DFT results

According to r2SCAN+U, TlBaPuCl₆ (thallium barium plutonium chloride) (#9) has a VBM offset between the two spin channels of 0.99 eV and an onset of opposite-spin states above the bottom of the conduction band of 1.63 eV.
At the r2SCAN+U level, V2OF5 (P1) shows a VBM offset between the two spin channels of 2.74 eV and an onset of opposite-spin states above the bottom of the conduction band of 1.03 eV.
According to r2SCAN+U, Ag2PuO4 (Cmmm) has a VBM offset between the two spin channels of 0.04 eV and an onset of opposite-spin states above the bottom of the conduction band of 0.52 eV.
According to r2SCAN+rVV10, RbAgNbBr₆ (rubidium silver niobium bromide) (#163) has a VBM offset between the two spin channels of 0.96 eV and an onset of opposite-spin states above the bottom of the conduction band of 0.47 eV.
According to r2SCAN+U, CsBaCrO₄ (cesium barium chromium oxide) (#11) has a VBM offset between the two spin channels of 2.46 eV and an onset of opposite-spin states above the bottom of the conduction band of 0.78 eV.
At the r2SCAN+rVV10 level, Li₂PaSnCl₈ (lithium protactinium tin chloride) (#2) shows a VBM offset between the two spin channels of 1.54 eV and an onset of opposite-spin states above the bottom of the conduction band of 0.31 eV.
At the DFT-r2SCAN level, Cs₂ReF₇ (cesium rhenium fluoride) (#15) shows a VBM offset between the two spin channels of 2.53 eV and an onset of opposite-spin states above the bottom of the conduction band of 0.75 eV.
According to r2SCAN+U, Mg₂Co₃O₈ (magnesium cobalt oxide) (#186) has a VBM offset between the two spin channels of 0.24 eV and an onset of opposite-spin states above the bottom of the conduction band of 0.47 eV.
At the r2SCAN+rVV10 level, RbZnUTe₃ (rubidium zinc uranium telluride) (#11) shows a VBM offset between the two spin channels of 1.64 eV and an onset of opposite-spin states above the bottom of the conduction band of 0.07 eV.
According to r2SCAN+rVV10, Rb₄Ce₃PuSe₈ (rubidium cerium plutonium selenide) (#166) has a VBM offset between the two spin channels of 0.01 eV and an onset of opposite-spin states above the bottom of the conduction band of 0.63 eV.
According to r2SCAN+U, NpRb₂O₂F₄ (#12) has a VBM offset between the two spin channels of 0.47 eV and an onset of opposite-spin states above the bottom of the conduction band of 0.31 eV.
At the r2SCAN+U level, NaSrCeBr₆ (sodium strontium cerium bromide) (#163) shows a VBM offset between the two spin channels of 1.26 eV and an onset of opposite-spin states above the bottom of the conduction band of 0.86 eV.
At the r2SCAN+U level, CoMnTeO6 (P42nm) shows a VBM offset between the two spin channels of 0.04 eV and an onset of opposite-spin states above the bottom of the conduction band of 1.15 eV.
At the r2SCAN+U level, MnTi₄P₆O₂₄ (#148) shows a VBM offset between the two spin channels of 0.11 eV and an onset of opposite-spin states above the bottom of the conduction band of 0.02 eV.
According to r2SCAN+rVV10, EuBaI₂F₂ (#99) has a VBM offset between the two spin channels of 3.01 eV and an onset of opposite-spin states above the bottom of the conduction band of 0.08 eV.
At the r2SCAN+U level, K₂PtNp₃O₁₂ (potassium platinum neptunium oxide) (#166) shows a VBM offset between the two spin channels of 0.02 eV and an onset of opposite-spin states above the bottom of the conduction band of 0.08 eV.
According to r2SCAN+U, Mn₃Sr₅O₁₂F (#176) has a VBM offset between the two spin channels of 1.20 eV and an onset of opposite-spin states above the bottom of the conduction band of 0.80 eV.
According to r2SCAN+rVV10, CsCuUSe₃ (cesium copper uranium selenide) (#63) has a VBM offset between the two spin channels of 0.57 eV and an onset of opposite-spin states above the bottom of the conduction band of 0.98 eV.
At the r2SCAN+rVV10 level, Cs3LiPa3Se8 (R-3m) shows a VBM offset between the two spin channels of 1.45 eV and an onset of opposite-spin states above the bottom of the conduction band of 0.19 eV.
According to r2SCAN+U, V₉O₂₂ (vanadium oxide) (#1) has a VBM offset between the two spin channels of 1.36 eV and an onset of opposite-spin states above the bottom of the conduction band of 0.03 eV.
According to r2SCAN+U, NpCs₂Br₄F₂ (#12) has a VBM offset between the two spin channels of 0.41 eV and an onset of opposite-spin states above the bottom of the conduction band of 0.61 eV.
According to r2SCAN+U, NaAg₂PuCl₆ (sodium silver plutonium chloride) (#148) has a VBM offset between the two spin channels of 0.66 eV and an onset of opposite-spin states above the bottom of the conduction band of 1.31 eV.
According to r2SCAN+U, BaCu₂Ge₃O₉·H₂O (#63) has a VBM offset between the two spin channels of 0.65 eV and an onset of opposite-spin states above the bottom of the conduction band of 0.59 eV.
At the DFT-r2SCAN level, Sb₂P₅O₁₆ (#7) shows a VBM offset between the two spin channels of 0.72 eV and an onset of opposite-spin states above the bottom of the conduction band of 3.81 eV.